Crystal & Space group & Functional & Surface energy of the lowest termination of the easiest face [J/m²] & Work function of the lowest termination of the easiest face [eV] \\
\hline
LiSc2Au3 & P-3m1 & r²SCAN & 0.69 & 2.81 \\
YbCu4Ga8 & I4/mmm & r²SCAN & 0.68 & 4.04 \\
antiperovskite La3InN & - & r2SCAN+rVV10 & 0.88 & 2.94 \\
Fe3GaGe2 & P6/mmm & r²SCAN & 0.95 & 5.05 \\
Sc5Se2 & C2/c & r²SCAN & 0.76 & 2.80 \\
NbCuAl & Amm2 & r²SCAN & 1.80 & 4.15 \\
GdMg2Rh & Cmcm & r²SCAN & 0.82 & 3.17 \\
Zr6C2N & P42/mnm & r²SCAN & 1.79 & 3.48 \\